Task: estimate the RPBE on rescaled r2SCAN geometries result for an unsupported nanowire of diameter 0.95 nm with its axis along [100], made of iridium monosilicide (Pnma) (28 atoms per unit cell, composition Ir₁₄Si₁₄, T = 300 K, transport along the wire axis) (remark: not checked against measurements).
Answer: ballistic conductance at E − EF = -0.2 eV 4.27 G₀, ballistic conductance at E − EF = -0.1 eV 2.52 G₀, ballistic conductance at E − EF = +0.1 eV 2.92 G₀ and ballistic conductance at E − EF = +0.2 eV 2.11 G₀

Task: estimate the RPBE on rescaled r2SCAN geometries result for an unsupported nanowire of diameter 0.61 nm with its axis along [100], made of niobium phosphide (I4₁md) (6 atoms per unit cell, composition Nb₃P₃, T = 300 K, transport along the wire axis) (remark: not checked against measurements).
Answer: ballistic conductance at E − EF = -0.2 eV 4.99 G₀, ballistic conductance at E − EF = -0.1 eV 4.96 G₀, ballistic conductance at E − EF = +0.1 eV 4.97 G₀ and ballistic conductance at E − EF = +0.2 eV 4.69 G₀

Q: What does RPBE on rescaled r2SCAN geometries give for an unsupported nanowire of diameter 0.64 nm with its axis along [111], made of rhodium silicide (P2₁3) (20 atoms per unit cell, composition Rh₁₀Si₁₀, T = 300 K, transport along the wire axis) (remark: not checked against measurements; gapped, so only thermal carriers conduct and the value is very unsure)?
A: The ballistic conductance is 0.333 G₀, the ballistic conductance per unit cross-sectional area is 0.0796 ×10¹⁵ S/m², the per-area ballistic conductance ratio (G/A)/(G/A)_bulk is 0.758 and the σ/σ_bulk (same constant τ) is 0.389.

Task: estimate the r²SCAN result for a free-standing 0.61 nm diameter [2-1-10] nanowire of TaN (P-6m2) (8 atoms per repeat, as Ta4N4, 300 K, current along the wire) (remark: not checked against measurements; magnetic here, unlike the bulk, perhaps spuriously).
Answer: ballistic conductance 3.00 G₀, ballistic conductance per unit cross-sectional area 0.791 ×10¹⁵ S/m², per-area ballistic conductance ratio (G/A)/(G/A)_bulk 22.1, σ/σ_bulk (same constant τ) 25.0 and relative contribution of the higher-conductance spin channel to the ballistic conductance 50 %

Task: estimate the r²SCAN result for an unsupported nanowire of diameter 2.12 nm with its axis along [21̄1̄0], made of osmium (P6₃/mmc) (69-atom repeat unit, axial transport at 300 K) (remark: not checked against measurements; the k-mesh may miscount a channel).
Answer: ballistic conductance 55.1 G₀, ballistic conductance per unit cross-sectional area 1.21 ×10¹⁵ S/m², per-area ballistic conductance ratio (G/A)/(G/A)_bulk 1.03 and σ/σ_bulk (same constant τ) 0.751

Q: What does PBEsol on rescaled r2SCAN geometries give for an unsupported nanowire of diameter 2.1 nm with its axis along [111], made of aluminum (Fm3̄m) (151-atom repeat unit, axial transport at 300 K) (remark: not checked against measurements; the k-mesh may miscount a channel)?
A: The ballistic conductance is 33.0 G₀, the ballistic conductance per unit cross-sectional area is 0.728 ×10¹⁵ S/m², the per-area ballistic conductance ratio (G/A)/(G/A)_bulk is 0.493 and the σ/σ_bulk (same constant τ) is 0.272.

Task: estimate the RPBE on rescaled r2SCAN geometries result for an unsupported nanowire of diameter 0.43 nm with its axis along [100], made of cobalt monosilicide (P2₁3) (6 atoms per unit cell, composition Co₃Si₃, T = 300 K, transport along the wire axis) (remark: not checked against measurements; partly reconstructed from the ideal cut; functionals differ widely on its moments).
Answer: ballistic conductance 2.23 G₀, ballistic conductance per unit cross-sectional area 1.16 ×10¹⁵ S/m², per-area ballistic conductance ratio (G/A)/(G/A)_bulk 15.4, σ/σ_bulk (same constant τ) 39.5 and majority-spin fraction of the ballistic conductance 67 %

Task: estimate the PBEsol on rescaled r2SCAN geometries result for a free-standing 0.64 nm diameter [100] nanowire of PtSi (Pnma) (12 atoms per repeat, as Pt6Si6, 300 K, current along the wire) (remark: not checked against measurements; partly reconstructed from the ideal cut).
Answer: ballistic conductance at E − EF = -0.2 eV 1.52 G₀, ballistic conductance at E − EF = -0.1 eV 0.208 G₀, ballistic conductance at E − EF = +0.1 eV 0.223 G₀ and ballistic conductance at E − EF = +0.2 eV 1.68 G₀